Calculated properties

formula  symmetry  system  method  work function [eV]
(01-18) Sc<sub>3</sub>Li<sub>2</sub>AsS<sub>4</sub> surface  No. 166  -  r2SCAN  4.7
TlCa$_{3}$N$_{3}$  P4/mmm, No. 123  (110) surface  r2SCAN  3.3
(001) FeMn<sub>3</sub>Sc<sub>2</sub> surface  No. 63  -  r2SCAN  3.1
(10-11) ε-diiron nitride surface  No. 162  -  r2SCAN  3.9
(310) TcW<sub>4</sub> surface  No. 87  -  r2SCAN  4.9
(11-20) Al<sub>6</sub>CuPd<sub>3</sub>Fe<sub>2</sub> surface  No. 164  -  r2SCAN  4.8
(100) nickel polonide surface  No. 129  ISPIN = 1  r2SCAN+rVV10  4.4
(10-13) AlCrV surface  No. 164  -  r2SCAN  3.9
(211) iron digermanide surface  No. 225  -  r2SCAN  4.7
Ti4VTe4  I4/m  (110) surface  r2SCAN+rVV10  3.8
(110) Heusler FeCo<sub>2</sub>Ge surface  No. 225  -  r2SCAN  4.7
MnPd  P21/c  (012) surface  r2SCAN  4.3
CaMn2Ge2H  P4/mmm  (112) surface  r2SCAN  3.9
W4Mo  I4/m  (321) surface  r2SCAN  4.2
(101) CoNiCa<sub>2</sub>N<sub>2</sub> surface  No. 136  -  PBEsol  3.0
(010) Pd<sub>2</sub>Co<sub>3</sub>V surface  No. 12  -  r2SCAN  4.5